First-principles data

According to r2SCAN+DMFT at 600 K with a fixed double counting, paramagnetic, with an assumed rate for phonons, IrV₇ in #229 (remark: with mostly assumed scattering) has a DMFT resistivity at 600 K of 23 μΩ·cm and a DMFT Seebeck coefficient at 600 K of -11.1 μV K⁻¹.
At the PBEsol+DMFT at 600 K, paramagnetic, with an assumed rate for phonons level, Ba4Ag3Mn2O4Se4 in Ibam (remark: with mostly assumed scattering) shows a DMFT resistivity at 600 K of 1006 μΩ·cm and a DMFT Seebeck coefficient at 600 K of 73.6 μV K⁻¹.
At the r2SCAN+DMFT at 600 K with a fixed double counting, paramagnetic, with an assumed rate for phonons level, C14 Laves phase TiFe2 in P63/mmc shows a DMFT resistivity at 600 K of 99 μΩ·cm.
At the r2SCAN+DMFT at 600 K with a fixed double counting, paramagnetic, with an assumed rate for phonons level, Re7Ni9 in I4/mmm (remark: with mostly assumed scattering) shows a DMFT resistivity at 600 K of 31 μΩ·cm and a DMFT Seebeck coefficient at 600 K of -8.9 μV K⁻¹.